Simulation summary

Crystal	Symmetry	Case	Functional	Remark	Result
Ta2RuFe3	P63/mmc	(10-10) surface, 8.2 Å film	r2SCAN meta-GGA	-	mean nearest-neighbour distance 2.513 Å; film thickness measured between the outermost atomic centers 7.256 Å; shortest nearest-neighbor distance 2.279 Å
Mn₂B (manganese boride)	Fddd	(0 1 0)-oriented surface, 7.1 Å thick film	r2SCAN meta-GGA	doubtful: the cells may be in different spin or electronic states, so their differences needn't come from the stated change	mean nearest-neighbour distance 2.060 Å; film thickness measured between the outermost atomic centers 6.027 Å; shortest nearest-neighbor distance 2.011 Å
LiYbCu2P2	P-3m1	(10-10) surface, 3.4 Å film	r2SCAN meta-GGA	-	mean nearest-neighbour distance 2.340 Å; film thickness measured between the outermost atomic centers 2.215 Å; shortest nearest-neighbor distance 2.225 Å
Zr₂Sn intermetallic	Pnma	(1 0 0)-oriented surface, 11.8 Å thick film	r2SCAN meta-GGA	-	mean nearest-neighbour distance 2.977 Å; film thickness measured between the outermost atomic centers 10.38 Å; shortest nearest-neighbor distance 2.920 Å
Li₂O (lithium oxide)	P4₂/mnm	(0 0 1)-oriented surface, 13.8 Å thick film	HSE06 hybrid DFT	-	mean nearest-neighbour distance 1.844 Å; film thickness measured between the outermost atomic centers 12.05 Å; shortest nearest-neighbor distance 1.742 Å
Sc₂CoSi₂ (scandium cobalt silicide)	P4/mbm	(1 0 0)-oriented surface, 15.2 Å thick film	r2SCAN meta-GGA	-	mean nearest-neighbour distance 2.461 Å; film thickness measured between the outermost atomic centers 14.38 Å; shortest nearest-neighbor distance 2.214 Å
Mg₅AgSn₄ intermetallic	P4/mmm	(1 1 0)-oriented surface, 9.4 Å thick film	r2SCAN meta-GGA	-	mean nearest-neighbour distance 3.005 Å; film thickness measured between the outermost atomic centers 7.219 Å; shortest nearest-neighbor distance 2.749 Å
Ni2 P1 Te2	P6₃/mmc	2D sheet, 2L	r2SCAN+D3(BJ)	-	mean nearest-neighbour distance 2.423 Å; distance between the outermost atomic planes 13.94 Å; mean interlayer distance 8.690 Å
ordered MoSe₀.₅Te₁.₅	Pm	2D sheet, number of layers: 1	r2SCAN+D3(BJ)	-	mean nearest-neighbour distance 2.643 Å; distance between the outermost atomic planes 3.894 Å; length of lattice vector a 3.399 Å; lattice constant b 6.290 Å
SrTeO4	-	(100) film, about 8 Å thick, with S for the outermost O	DFT (PBEsol)	-	mean nearest-neighbour distance 2.108 Å; distance between the outermost atomic planes 8.960 Å; nearest-neighbor distance between a substituted site and the rest of the film 2.401 Å
LiTlSe₂ (lithium thallium selenide)	I4̄2d	(1 1 0)-oriented surface, 4.2 Å thick film	HSE06 hybrid DFT	-	mean nearest-neighbour distance 2.585 Å; film thickness measured between the outermost atomic centers 2.469 Å; shortest nearest-neighbor distance 2.559 Å
TaRh2	Cmcm	(010) surface, 11.9 Å film	r2SCAN meta-GGA	-	mean nearest-neighbour distance 2.659 Å; film thickness measured between the outermost atomic centers 10.06 Å; shortest nearest-neighbor distance 2.586 Å
Nb₂Rh₃Zn intermetallic	P4/mmm	(1 1 0)-oriented surface, 4.1 Å thick film	r2SCAN meta-GGA	-	mean nearest-neighbour distance 2.553 Å; film thickness measured between the outermost atomic centers 2.320 Å; shortest nearest-neighbor distance 2.520 Å
Ge2 Pt3 Si2(0 0 1)	C2/m	14.9 Å thick film	r2SCAN meta-GGA	-	mean nearest-neighbour distance 2.438 Å; film thickness measured between the outermost atomic centers 13.39 Å; shortest nearest-neighbor distance 2.394 Å
Au5Zn2	C2/c	(100) surface, 12.7 Å film	r2SCAN meta-GGA	-	mean nearest-neighbour distance 2.622 Å; film thickness measured between the outermost atomic centers 11.63 Å; shortest nearest-neighbor distance 2.573 Å
TiNb2Mo3	Amm2	(010) surface, 11.4 Å film	r2SCAN meta-GGA	-	mean nearest-neighbour distance 2.699 Å; film thickness measured between the outermost atomic centers 9.209 Å; shortest nearest-neighbor distance 2.654 Å
Ca1 Cl6 Sb1 Tl1(112̄0)	P312	10.5 Å thick film	HSE06 hybrid DFT	-	mean nearest-neighbour distance 2.636 Å; film thickness measured between the outermost atomic centers 9.764 Å; shortest nearest-neighbor distance 2.445 Å
Al4 As1 P1 Sb2(112̄0)	P3m1	4.1 Å thick film	HSE06 hybrid DFT	-	mean nearest-neighbour distance 2.442 Å; film thickness measured between the outermost atomic centers 2.911 Å; shortest nearest-neighbor distance 2.292 Å
Ca6Sn2O	Fm-3m	(111) surface, 16.9 Å film	r2SCAN meta-GGA	-	mean nearest-neighbour distance 2.636 Å; film thickness measured between the outermost atomic centers 14.15 Å; shortest nearest-neighbor distance 2.398 Å
CaCu2P2	P4/nmm	(100) surface, 6.0 Å film	r2SCAN meta-GGA	-	mean nearest-neighbour distance 2.464 Å; film thickness measured between the outermost atomic centers 4.419 Å; shortest nearest-neighbor distance 2.295 Å
V₂O₃ (vanadium oxide)	C2/m	(0 0 1)-oriented surface, 12.9 Å thick film	r2SCAN meta-GGA	-	mean nearest-neighbour distance 1.920 Å; film thickness measured between the outermost atomic centers 11.02 Å; shortest nearest-neighbor distance 1.856 Å
CaTi2N3	Immm	(100) surface, 9.9 Å film	r2SCAN meta-GGA	-	mean nearest-neighbour distance 2.020 Å; film thickness measured between the outermost atomic centers 8.330 Å; shortest nearest-neighbor distance 1.840 Å
CdO (cadmium oxide)	P6₃/m	(101̄0)-oriented surface, 12.3 Å thick film	r2SCAN meta-GGA	-	mean nearest-neighbour distance 2.135 Å; film thickness measured between the outermost atomic centers 9.461 Å; shortest nearest-neighbor distance 2.081 Å
SrPdF6	R-3m	(11-20) surface, 14.5 Å film	HSE06 hybrid DFT	-	mean nearest-neighbour distance 1.991 Å; film thickness measured between the outermost atomic centers 13.64 Å; shortest nearest-neighbor distance 1.886 Å